Computed values

DFT-PBEsol run on Al_3 cluster on the clean Ti-terminated TiN(111) surface, lowest total energy among the structures sampled, no cluster-surface reaction (remark: the same calculation in r2SCAN+rVV10 missed its lab check; the slab's magnetism may be an artefact) finished: binding energy per atom relative to isolated adatoms (positive = bound) = 0.44 eV, energy per atom above the bulk-metal reference = -0.49 eV, average binding energy per atom of the supported cluster, free-atom reference (positive = bound) = 4.30 eV